Calculated properties

At the r2SCAN + transition-state theory level, O-vacancy defect in a-InGaZnO₄ cooled at 270 K ps⁻¹ (simulation cell of 168 atoms, sample ID 8) (remark: a learned potential made the glass; not checked against measurements; corrected for the glass's own relaxation) shows a log₁₀(D / cm² s⁻¹) in charge state +2 at 100 °C of -16.7, a log₁₀(D / cm² s⁻¹) in charge state +2 at 200 °C of -13.4, a log₁₀(D / cm² s⁻¹) in charge state +2 at 300 °C of -11.4 and a log₁₀(D / cm² s⁻¹) in charge state +2 at 400 °C of -10.0.